Q: What does DFT-PBEsol give for tetragonal (P42/nmc) ZrO2:Cd with Cd at a cation-site fraction of 6.25% and compensating V_O at an O-site fraction of 3.12% (0 GPa, Zr30Cd2O62 quasirandom supercell, single configuration) (remark: the same calculation in r2SCAN+rVV10 missed its lab check)?
A: The energy referenced to the polar Pca21 structure is -8.5 meV per formula unit.

Q: What does HISS give for V_O in amorphous In-Ga-Zn-O (In:Ga:Zn = 4:2:3 at. ratio) (Fermi level at the conduction band minimum (CBM), statistics over 23 possible electron trap sites) (remark: a learned potential made the glass; not checked against measurements)?
A: The fraction of sites with stable charge state 0 is 57 % and the fraction of sites with stable charge state +2 is 43 %.

Task: estimate the a collision-limit estimate on PBE0-D3(BJ) with Lindemann falloff result for the gas-phase reaction IrCl(CO)3 → Ir(CO)3 + Cl (remark: not checked against measurements).
Answer: log k upper limit (base 10, k in s⁻¹) at 300 °C and 100 Pa N2 -17.5

Task: estimate the r²SCAN ΔSCF on r²SCAN+rVV10 geometries result for a surface W atom (bonded to 10 W, and to O and C of the adsorbate; 0.1 Å above the adsorbate-free surface's top heavy atom; one of 3 alike) beside reacted tricarbonyl(1,3-cyclohexadiene)ruthenium (split into C8H8O2Ru (on W) and CO (on W)) on clean W(110) (0.88 nm⁻² coverage) (remark: its lab check passed, but had no case like this; other products may be lower).
Answer: EB(W 4f7/2) (EF = 0, calibrated to one experimental line) 31.62 eV, W 4f7/2 binding energy shift relative to the substrate peak 0.23 eV, initial-state W 4f7/2 chemical shift referenced to the substrate signal 0.34 eV and final-state term of ΔEB(W 4f7/2) relative to the substrate peak -0.11 eV

Q: What does r²SCAN + transition-state theory give for V_O in amorphous In-Ga-Zn-O (In:Ga:Zn = 1:1:2 at. ratio) (sample #2, 162 atoms) (remark: a learned potential made the glass; not checked against measurements)?
A: The base-10 logarithm of the defect diffusivity in cm²/s at 100 °C in the +2 charge state is -19.0, the base-10 logarithm of the defect diffusivity in cm²/s at 200 °C in the +2 charge state is -15.2, the base-10 logarithm of the defect diffusivity in cm²/s at 300 °C in the +2 charge state is -12.7 and the base-10 logarithm of the defect diffusivity in cm²/s at 400 °C in the +2 charge state is -11.1.

Q: What does r²SCAN on r²SCAN+rVV10 geometries give for one triplet O2 molecule in a-SiOCN containing 11 at.% H (Si40O40N18C10H14 cell) (passing through a ring of 10 Si, 4 C and 6 O at one cell's bottleneck, centered 1.34 Å from the nearest atom of the glass before gas insertion, closest approach O to H 2.14 Å) (remark: not checked against measurements; the glass is a bond-switching model; the search can miss sites where the gas takes an electron or reacts; the barrier is only a lower bound for its path)?
A: The activation energy of permeability (peak of the lowest-barrier path across the glass, gas-phase reference) is 0.72 eV and the diffusion energy barrier ΔE_diff (top of the easiest pathway through the glass, with the lowest-energy site as zero) is 0.84 eV.

Task: estimate the r²SCAN ΔSCF result for a Zn atom (neighbours O at 1.89, 1.98, 2.01 and 2.12 Å; nearest metal Zn at 2.80 Å) in amorphous Ga-Zn oxide (Ga:Zn = 1:1) (defect-free, quenched sample 2) (remark: not checked against measurements; a learned potential made the glass).
Answer: XPS chemical shift ΔEb of the Zn 2p level relative to its mean in the defect-free film -0.10 eV

Q: What does PBEsol on HSE06 geometries give for a Si dangling bond (backed by two Si and one O) (charge +1; 0.9 Å into the Si from the Si/SiO2 interface at the channel's upper face; nearest its centre are Si at 0.0 Å, O at 1.6 Å and Si at 2.3 Å) in a stack of HfO2/nitrided SiO2 on Si(001) (remark: atoms' shifts narrowly missed their lab check; one small model of the interface)?
A: The change in initial-state Si 2p binding energy caused by the defect at one atom 0.0 Å from its centre is 1.39 eV, the change in initial-state O 1s binding energy caused by the defect at one atom 1.6 Å from its centre is 0.96 eV, the mean defect-induced chemical shift of the silicon 2p binding energy (initial state, 2 atoms at 2.3 Å from the defect centre) is 0.64 eV, the change in initial-state Si 2p binding energy caused by the defect at one atom 3.0 Å from its centre is 0.47 eV, the change in initial-state Si 2p binding energy caused by the defect at one atom 3.2 Å from its centre is 0.51 eV and the change in initial-state Si 2p binding energy caused by the defect at one atom 3.4 Å from its centre is 0.41 eV.

Q: What does CCSD(T)//ωB97X-D3(BJ) give for the dissociation of gaseous BH(PH3) into BH and PH3 (remark: not checked against measurements)?
A: The energy required to break the bond at T = 0 K is 0.67 eV.

Q: What does DFT (r2SCAN) give for Cu-for-Sc substitution at the CSL interface of Al3Sc(111) and Ti-terminated TiN(111) (0.87 nm² of interface per solute atom, surface cell ratio 1:4, relative rotation 0°, residual TiN strain -3.4% / -3.4%) (remark: not checked against measurements; an idealized interface, with no sites tried inside the TiN; the conductor would break within itself first)?
A: The E_seg^FS, substitutional solute from bulk Al3Sc to the Al3Sc fracture surface (negative = bound) is -0.56 eV.

Q: What does harmonic transition-state theory on r²SCAN+rVV10//rev-vdW-DF2 give for the reaction between an adsorbed hydrogen atom and adsorbed Ru(CH3CH(CH2)CH3)Cl(CO)3 yielding surface-bound RuCl(CO)3 and CH3CH(CH3)CH3 on the aluminum-terminated RuAl(100) surface (remark: the same calculation in rev-vdW-DF2 missed its lab check on barriers)?
A: The log10 of the forward rate constant in s⁻¹ at 200 °C, per site at unit coverages is -3.9, the log10 of the forward rate constant in s⁻¹ at 300 °C, per site at unit coverages is -0.8, the log10 of the forward rate constant in s⁻¹ at 400 °C, per site at unit coverages is 1.3 and the base-10 logarithm of the per-site reverse rate constant in s⁻¹ at 300 °C and unit coverages is -10.6.

Task: estimate the LAK on r²SCAN geometries result for an In atom (bonded to 6 O; 3.49 Å from the defect) at an O vacancy holding two H (charge +2; as one H on metal and a hydroxyl; the missing O was bonded to 3 Zn; nearest metals Zn at 1.8 Å, Zn at 2.2 Å, Zn at 2.5 Å, Zn at 3.2 Å and In at 3.7 Å) in amorphous InGaZnO4 (cooled at 270 K/ps) (remark: such values missed their lab check, which had only other elements; a learned potential made the glass).
Answer: C_Q(¹¹⁵In) 154 MHz

Task: estimate the optB88-vdW//r²SCAN+rVV10 result for the reaction O-H* + SiMe2Cl2 → O-SiMe2Cl* + HCl (SiMe2Cl2 = dichlorodimethylsilane) on amorphous SiO2 with 4.1 OH per 100 Å² of surface (A = 1.45 nm² per cell) (remark: r2SCAN+rVV10 missed its lab check on barriers; one patch of a glass that a learned potential made; the reference surface relaxed to a lower form; the slab has a lower form).
Answer: apparent barrier (transition state vs. separated reactants) 0.15 eV

Q: What does scalar-relativistic Hartree-Fock give for the Zn–In pair (neutral atoms, isolated) (state: lowest found, energy reference: free atoms) (remark: not checked against measurements)?
A: The potential energy of interaction with the atoms 2.2 Å apart is 1.601 eV, the potential energy of interaction with the atoms 2.4 Å apart is 0.777 eV and the potential energy of interaction with the atoms 2.6 Å apart is 0.379 eV.

Q: What does transition-state theory on rev-vdW-DF2//r²SCAN+rVV10 give for (cyclopentadienyl)tris(dimethylamido)hafnium adsorbed on a full inhibitor layer of ethanethiol (bound by EtSH + OH* → C2H5S* + H2O; 3.3 per nm²) on amorphous HfO2 with 6.7 OH per nm² (1.19 nm² cell) (remark: not checked against measurements; one patch of a glass that a learned potential made; with estimated vibrations)?
A: The Arrhenius desorption activation energy of the intact molecule at 250 °C is 0.66 eV, the common logarithm of k_des in s⁻¹ for the molecularly adsorbed species leaving intact at 150 °C is 11.2 and the common logarithm of k_des in s⁻¹ for the molecularly adsorbed species leaving intact at 250 °C is 12.7.

Q: What does DFT (r2SCAN) give for an O atom (bonded to 1 In, 2 Ga and 1 Zn; 3.20 Å from the defect) at an O vacancy holding two H (charge +2; as one H on metal and a hydroxyl; the missing O was bonded to 3 In and 1 Ga; nearest metals Ga at 1.7 Å, In at 2.3 Å, In at 2.6 Å, In at 2.9 Å and In at 3.3 Å) in amorphous In-Ga-Zn oxide (In:Ga:Zn = 3:1:1) (remark: not checked against measurements; a learned potential made the glass; without the cell's charged background, about 0.2 eV higher per unit of positive charge; with the core hole its sign may differ)?
A: The O 1s binding energy shift in the initial-state approximation, relative to the O mean in the pristine film is 0.82 eV and the O 1s binding energy shift without final-state effects, relative to the same atom in the absence of the defect is -0.12 eV.

Q: What does HSE06 on r²SCAN geometries give for heavily phosphorus-doped SiGe (F-43m, 1.5×10²¹ dopant atoms/cm³ on 6.25% of the germanium sites) (ordered alloy, periodic dopants in charge state q = 0, undoped lattice parameters from r2SCAN, w/o SOC) (remark: not checked against measurements)?
A: The Ec(L) − E_CBM in the undoped host is 0.426 eV and the L-valley energy shift with respect to the CB edge due to doping is -0.005 eV.

Q: What does TASK on r²SCAN geometries give for β-Ga2O3 (C2/m) with Ge on 2.5% of the Ga sites (9.5×10²⁰ cm⁻³) (periodic array of neutral dopants, site beside 4 O, at the undoped r2SCAN lattice, site symmetry m, no spin-orbit coupling) (remark: not checked against measurements; another form is close in energy, and other methods may prefer it)?
A: The electron–dopant scattering potential (rms matrix element × cell volume) for states 0.67 Å⁻¹ apart and 1.19 eV from the band edge is 100 eV Å³.

Q: What does LDA on r²SCAN+rVV10 geometries give for a shorted MIM capacitor with a monoclinic (P21/c) HfO2(001) dielectric and Mo(110) electrodes (8 cation planes thick, clamped to the polar phase's lattice, twofold axis a along the polar phase's long axis, bcc Mo strained to fit the film, abrupt single-domain model) (remark: not checked against measurements)?
A: The energy relative to the same capacitor with the film in the polar phase is -14 meV per formula unit and the part of the energy relative to the polar capacitor that comes from the two interfaces and the field is 0.31 J/m².

Task: estimate the DFT (LDA) result for wurtzite-structure GaN containing 8.33 at.% magnesium and 8.33 at.% hafnium relative to total cations (stress-free, single Ga40Mg4Hf4N48 special quasirandom structure, collective polarization reversal through the hexagonal-BN-like intermediate) (remark: the same calculation in r2SCAN+rVV10 missed its lab check; real films switch at far lower fields).
Answer: intrinsic coercive field from max. dE/dP along the path, forward switching 31.1 MV/cm and backward-switching intrinsic Ec, from the steepest gradient of the energy–polarization path 29.3 MV/cm

Q: What does DFT (r2SCAN) give for an H atom (of a hydroxyl; nearest O at 0.994 and 1.58 Å; its O has Ga at 1.86 Å (which has 4 O), Zn at 1.93 Å (4 O)) at interstitial H (charge -1; as a hydroxyl; nearest metals Ga at 2.4 Å, Zn at 2.6 Å, In at 2.8 Å, In at 2.9 Å and Ga at 3.2 Å) in amorphous mixed oxide of indium, gallium and zinc in the atomic proportions 1:4:1 (remark: such values missed their lab check, which had only other elements; a learned potential made the glass; metals trap two of the electrons, and in HSE06 such forms are almost never as stable as charge +1)?
A: The NQCC C_Q for ²H is 0.200 MHz and the electric field gradient asymmetry parameter is 0.10.

Q: What does hybrid DFT (HSE06) give for O on N's site in BN (F-43m) (remark: a lower state may be missing; the host's gap may be too narrow; this method missed its lab check)?
A: The charge-state transition level (+1/-1) referenced to the VBM is 5.39 eV and the charge-state transition level (+1/-1) under the CBM is 0.40 eV.

Task: estimate the DD-PBE0 on HSE06 geometries result for the C–vacancy complex (C_N–Vac_O) in sinoite (Si2N2O) (charge +2, spin 1/2, about C1 symmetry, nucleus: N with 3 Si at 1.71 to 1.74 Å, 2.84 Å from the atom with the most spin).
Answer: ¹⁴N isotropic hyperfine coupling constant 6.62 MHz, axial part b of the ¹⁴N hyperfine interaction (A∥ = a_iso + 2b) 1.58 MHz, ¹⁴N quadrupole coupling constant e²qQ/h -2.17 MHz and Voronoi atomic spin population ρ 0.028 electrons

Q: What does r²SCAN+rVV10 give for a neutral Sn atom on Ga's site in H-terminated GaN(0001)-(2×2) with N adatoms (A = 1.05 nm² per surface cell) (remark: this method missed its lab check; the dopant has lost some of that site's bonds; the polar slab has an unscreened field)?
A: The relative energy of the impurity in the third vs. the fifth atomic layer (negative if the third is more stable) is -0.95 eV.

Q: What does r²SCAN with HSE06 band edges give for interstitial Co in monoclinic ZrO2 (P2_1/c) (remark: a lower state may be missing; less sure for a partly filled d or f shell; the host's gap may be too narrow)?
A: The charge-state transition level (0/-1) referenced to the VBM is 4.42 eV and the charge-state transition level (0/-1) under the CBM is 0.79 eV.

Task: estimate the r²SCAN+rVV10 result for wurtzite GaN with Zn on 8.33% of the cation sites and O on 8.33% of the anion sites (zero stress, single Ga44Zn4N44O4 SQS, monodomain state).
Answer: clamped-ion piezoelectric coefficient e33 -0.85 C/m2, internal-relaxation part of the piezoelectric stress coefficient e33 1.67 C/m2 and clamped-ion elastic modulus C33 450 GPa

Q: What does r²SCAN ΔSCF on r²SCAN+rVV10 geometries give for a C atom (in C5MoO5; bonded to O, and to 3 Ir of the surface) of reacted Mo(CO)6 (split into C5MoO5 (on Ir and O) and CO (on Ir)) on (2×2) phase of fcc-site O on Ir(111) at 1/4 ML coverage (0.98 nm⁻² coverage) (remark: its lab check passed, but had no case like this; other products may be lower)?
A: The EB(C 1s) (EF = 0, calibrated to one experimental line) is 285.55 eV.

Q: What does HISS give for interstitial-type H defect near the boundary of non-crystalline HfO2 on non-crystalline In3GaZn2O8 (on the a-In3GaZn2O8 side, 3.6 Å from interface 2, bonds: 1 O at charge +1, 1 Ga and 1 In at charge -1) (remark: one site in one model; one charge is only metastable; the glass itself may hold the carrier; its depth differs with its charge; the same calculation in HSE06 missed its lab check)?
A: The defect level (+1/-1) above EV of a-In3GaZn2O8 is 3.91 eV.

Task: estimate the hybrid DFT (HSE06) result for an Ag dopant on a Zn site in wurtzite ZnO (P6_3mc) (overall spin moment 1 μB when the defect charge is 0, 0 μB when it is -1) (remark: from an extrapolated curve; such barriers missed their lab check, and real ones can be far lower).
Answer: classical hole trapping barrier from configuration-coordinate potential energy curves, defect charge -1 before capture 0.09 eV

Task: estimate the hybrid DFT (HSE06) result for LaPd2Ga3 (P6/mmm) (cell and coordinates from the r²SCAN meta-GGA).
Answer: specific Sharvin conductance, (0001) plane 0.430 ×10¹⁵ S/m², specific Sharvin conductance, (10-10) plane 0.620 ×10¹⁵ S/m², specific Sharvin conductance, (11-20) plane 0.637 ×10¹⁵ S/m² and specific Sharvin conductance, (10-11) plane 0.588 ×10¹⁵ S/m²

Q: What does PBE0-D3(BJ) give for the gas-phase reaction TaF4(hmds) → TaF4 + hmds (hmds: bis(trimethylsilyl)amido)?
A: The Ta-N bond length to the leaving ligand in the reactant is 1.916 Å, the overall Wiberg-Mayer bond order between the leaving ligand and the rest of the complex is 1.18, the reciprocal of the compliance constant of the bond that breaks is 412 N/m, the q_Bader(leaving ligand) in the reactant is -0.36 e and the De (frozen fragment geometries) is 525 kJ/mol.

Q: What does r²SCAN+rVV10 give for the reaction RuCpEt(CO)2 → RuC9H10O2* (in which the surface's Si-N bond parts; RuCpEt(CO)2 = dicarbonyl(cyclopentadienyl)(ethyl)ruthenium) at a full inhibitor layer of acetic acid (bound by AcOH + NH2* → C2H3O2* + NH3; 4.3 per nm²) on a-Si3N4 slab terminated by NH2 (4.3 nm⁻²) and NH (4.3 nm⁻²) (A = 1.16 nm² per cell) (remark: not checked against measurements; its edge-sharing tetrahedra may be unusually reactive; one patch of a glass that a learned potential made; the slab has a lower form)?
A: The apparent barrier (transition state vs. separated reactants) is 0.85 eV, the activation energy from the adsorbed state is 1.69 eV, the ETS(inhibited) − ETS(uninhibited), each at its best site is 0.49 eV and the reaction energy from the separated reactants to the adsorbed products is -0.50 eV.